Within TASK, a Ga vacancy near the interface of Al2O3 on In0.5Ga0.5As(110) (5.0 Å into the In0.5Ga0.5As from interface 1, the upper (110) face of In0.5Ga0.5As against Al2O3, at a site bonded to 4 As) (remark: one site in one model; shallow levels aren't counted; includes a wider rearrangement of the stack; the defect moves or rebonds away from this site) is found to have a stable charge with the Fermi level at the VBM of In0.5Ga0.5As of 1 e and a stable charge with the Fermi level at the CBM of In0.5Ga0.5As of -3 e.